Computed values

r2SCAN+rVV10 predicts that the etch step *AlF + *O + HF(g) + HF(g) → *AlF-F + *O-H + HF(g), where F is shared with Al (HF splitting its H-F bond over AlF and O, with a second HF as the proton's relay) on fluorinated α-Al2O3(1-102), with 8.2 terminal F and 8.2 bridging F per nm² (at a site with one Al that starts bonded to O at 1.83, O at 1.85, O at 1.88, O at 1.94, O at 2.00 and F at 1.93 Å, 1.22 nm² cell) (remark: the saddle covers only a later part of the step; the surface is metastable, as it has a lower form) has a Al-F distance at the transition state (a bond that the reaction forms) of 2.72 Å, a F-H distance at the transition state (a bond that the reaction forms) of 1.54 Å, a O-H distance at the transition state (a bond that the reaction forms) of 0.99 Å, a F···H distance in the TS, shorter of the two bonds that break of 0.97 Å and a F-H distance at the TS (longer of the two bonds cleaved) of 1.85 Å.